Simulation summary

HSE06 ΔSCF run on Si3N4 layer on the (001) surface of silicon, Si atom (bonded to 4 N at 1.70 to 1.78 Å; 3.1 Å from the defect's centre; 1.6 Å into the amorphous Si3N4 from the interface) at interstitial H (charge +1; 1.5 Å into the amorphous Si3N4 from the interface) in a stack (remark: atoms' shifts narrowly missed their lab check; one small model of the interface; the frozen core made Si's shifts 12% too large in test molecules) finished: Si 2p binding energy shift with respect to the same atom without the defect = 0.41 eV
PBEsol ΔSCF on r2SCAN geometries run on a-HfO2/a-SiO2 between TiN(001) electrodes with 1.7 extra O atoms per nm², N atom (bonded to 6 Ti at 1.91 to 2.47 Å; 2.2 Å from the defect's centre; 1.8 Å into the electrode from the electrode's outer plane against the amorphous HfO2) at interstitial O (3.2 Å into the electrode from the electrode's outer plane against the amorphous HfO2) in a stack (remark: atoms' shifts narrowly missed their lab check; one small model of the interface) finished: N 1s binding energy shift with respect to the same atom without the defect = -0.67 eV, contribution of initial-state effects to the nitrogen 1s XPS shift compared with the same atom without the defect = -0.46 eV, core-hole screening contribution to the N 1s shift with respect to the same atom in the absence of the defect = -0.21 eV